First-principles data

HSE06 predicts that corundum-type V2O3 in R-3c has a calculated band gap of 2.05 eV. Experimentally, V2O3 (monoclinic, C2/c) has an optical gap of 0.66 eV (low-temperature insulating phase).

HSE06 gives neodymium orthotantalate (NdTaO₄) in P2 (remark: 4f levels left out) a calculated band gap of 5.97 eV.